In10N2AsP5Sb2 (Pm, monoclinic) by DFT-r2SCAN (remark: doubtful: it includes the strain energy of another functional's geometry) => enthalpy of mixing ΔH_mix from the R3m end members In5NAs3Sb and In5NP3Sb 1.779 meV atom⁻¹